Within r²SCAN+rVV10, the reaction [C5H9O2]* + Mo(CO)6 → [C5H9O2]Mo(CO)5* + CO at a full inhibitor layer of pivalic acid (bound by tBuCOOH + OH* → C5H9O2* + H2O; 2.8 per nm²) on amorphous SiO2 with 4.1 OH/nm² (1.45 nm² supercell) (remark: one patch of a glass that a learned potential made; the slab has a lower form) is found to have a Mo–O distance between the reacting atoms in the transition state of 2.77 Å and a Mo–C distance between the reacting atoms in the transition state of 2.94 Å. Within r²SCAN+rVV10, the reaction Mo(CO)6 → Mo(CO)5* + CO at a full inhibitor layer of ethanethiol (bound by EtSH + OH* → C2H5S* + H2O; 4.5 per nm²), less one molecule per cell, on amorphous Al2O3 with 7.2 OH/nm² (1.11 nm² supercell) (remark: one patch of a glass that a learned potential made; the slab has a lower form) is found to have a Mo–O distance between the reacting atoms in the transition state of 2.77 Å and a Mo–C distance between the reacting atoms in the transition state of 2.70 Å.